{"formula": "In₄AsP₃", "sg": "P-43m", "case": "interstitial chlorine atom, chemically ordered alloy", "xc": "HSE06", "remark": "a lower state may be missing; this method missed its lab check", "transition level above valence band (+1/-1) [eV]": 0.93, "transition level below conduction band (+1/-1) [eV]": 0.21}
{"formula": "CuAu-ordered GaAlAs₂", "case": "iridium-on-aluminum substitution, chemically ordered alloy", "xc": "G0W0 from r2SCAN + r2SCAN relaxation energies", "remark": "spin-orbit coupling matters here, and is left out; less sure for a partly filled d or f shell; a lower state may be missing; not converged with the cell's size; not checked against measurements", "transition level above valence band (+2/+1) [eV]": 0.38}